According to PBEsol ΔSCF on r2SCAN+rVV10 geometries, a surface Hf atom (bonded to 6 O, and to N of the adsorbate; 1.9 Å below the adsorbate-free surface's top heavy atom) beside reacted Hf(NEtMe)4 (turned into C12H33HfN4 (with H from the slab, on Hf and O)) on hydroxylated (-111) facet of m-HfO2 bearing 2.3 terminal and 2.3 bridging OH groups plus 2.3 adsorbed H2O per nm² (coverage 0.76 per nm²) (remark: its lab check passed, but had no case like this; its calibration, in a metal, may not carry over; other products may be lower; less sure for a transition metal in a compound) has a Hf 4f7/2 binding energy (referenced to the vacuum level of the adsorbate-free surface, calibrated to one measured line) of 20.55 eV.